Calculated properties

Crystal, Theory, Remark, Result
"crystalline Hf electrode on amorphous ZrO2, with 4.5 interfacial O atoms per nm²", r2SCAN with HSE06 band edges, a learned potential made the glass; doubtful, p-type SBH 4.397 eV
MoTl electrode on amorphous ZrO2, r2SCAN with HSE06 band edges, a learned potential made the glass; doubtful, p-type SBH 3.888 eV
Tl3Ag electrode on amorphous Al2O3, r2SCAN with HSE06 band edges, a learned potential made the glass; doubtful, p-type SBH 4.458 eV
"largely disordered PbTa electrode on amorphous ZrO2, with 4.5 interfacial O atoms per nm²", r2SCAN with HSE06 band edges, a learned potential made the glass; doubtful, p-type SBH 3.801 eV
Ir3Re electrode on amorphous Al2O3, r2SCAN with HSE06 band edges, a learned potential made the glass; doubtful, p-type SBH 3.511 eV
Y3Nb electrode on amorphous ZrO2, r2SCAN with HSE06 band edges, a learned potential made the glass; doubtful, p-type SBH 4.376 eV
"crystalline Cr3Ru electrode on amorphous HfO2, with 2 interfacial O atoms per nm²", r2SCAN with HSE06 band edges, a learned potential made the glass; doubtful, p-type SBH 3.842 eV
amorphous Y0.9Be0.1O1.45/GaN insulator-semiconductor interface, r2SCAN with hybrid band edges, a learned potential made the glass, valence band offset ΔEv (positive if lower in Y0.9Be0.1O1.45) 1.291 eV
"crystalline MoZrC2 electrode on amorphous Al2O3, with 7 interfacial O atoms per nm²", r2SCAN with HSE06 band edges, a learned potential made the glass; doubtful, p-type SBH 3.572 eV
"largely disordered NiTa electrode on amorphous ZrO2, with 7 interfacial O atoms per nm²", r2SCAN with HSE06 band edges, a learned potential made the glass; doubtful, p-type SBH 3.95 eV
AlW electrode on amorphous ZrO2, r2SCAN with HSE06 band edges, a learned potential made the glass; doubtful, p-type SBH 4.277 eV
"crystalline ScZrN2 electrode on amorphous Al2O3, with 2 interfacial O atoms per nm²", r2SCAN with HSE06 band edges, a learned potential made the glass; doubtful, p-type SBH 3.934 eV